Calculated properties

SevenNet-l3i5 (machine-learned potential) predicts that Cd2SnSiSb4 (I-4) has a lowest zone-centre optic mode frequency (negative when imaginary) of 32.51 cm^-1.
SevenNet-0 (machine-learned potential) predicts that ordered Cd0.25Zn0.75O (Amm2, #38) has a lowest zone-centre optic mode frequency (negative when imaginary) of 43.19 cm^-1.
DFT-HSE06 gives L21 ScCu2In (biaxially strained by -1% in the (001) plane) a lowest zone-centre optic mode frequency (negative when imaginary) of 120.3 cm^-1.
DFT-PBEsol gives cubic spinel Ge3N4 (-2% uniaxial strain parallel to [001]) a lowest zone-centre optic mode frequency (negative when imaginary) of 141.1 cm^-1.
DFT-HSE06 predicts that ZrVBi (I4/mmm) has a lowest zone-centre optic mode frequency (negative when imaginary) of 78.00 cm^-1.
DFT-HSE06 gives HfCuSi2 (P4/nmm) (+2.4% biaxial strain in the (001) plane) a lowest zone-centre optic mode frequency (negative when imaginary) of 102.7 cm^-1.
PET-OMAD-S (machine-learned potential) gives Y2VBiO8 (I-4m2, #119) a lowest zone-centre optic mode frequency (negative when imaginary) of 44.14 cm^-1.
DFT-HSE06 gives BaSrBiSbO6 (R3) a lowest zone-centre optic mode frequency (negative when imaginary) of 61.84 cm^-1.
DFT-r2SCAN gives Ta2AlC MAX phase (P63/mmc) a lowest zone-centre optic mode frequency (negative when imaginary) of 65.49 cm^-1.
DFT (LDA) predicts that NaLiAgAs (F-43m, #216) has a lowest zone-centre optic mode frequency (negative when imaginary) of 111.5 cm^-1.
DFT-HSE06 gives chalcopyrite ZnSnN2 (at 7.5 GPa) a lowest zone-centre optic mode frequency (negative when imaginary) of 145.8 cm^-1.
r2SCAN+D3(BJ)-ATM gives Rb3KI4 (Cmmm) a lowest zone-centre optic mode frequency (negative when imaginary) of 25.17 cm^-1, a mean high-frequency relative permittivity of 2.700 and a static refractive index n(0) averaged over directions of 1.643.